| Formula | Symmetry | Case | Functional | Remark | Surface energy [J/m²] |
|---|---|---|---|---|---|
| Y5ZrN6(0 1 0) | C2/m, no. 12 | 15.3 Å thin film | HSE06 hybrid DFT | doubtful: it includes the strain energy of another functional's geometry | 2.2 |
| Nb2TiVO8(0 1 0) | Imm2, no. 44 | 10.0 Å thin film | PET-OMat-S (machine-learned potential) | doubtful: a label or description may not fit the structure that was computed | 0.7 |
| TiNi2Cu(1 0 0) | Pmmn, no. 59 | 6.3 Å thin film | PET-OMat-S (machine-learned potential) | - | 2.0 |
| TiCoSi4(11-20) | R-3m, no. 166 | 9.0 Å thin film | r2SCAN meta-GGA | - | 1.8 |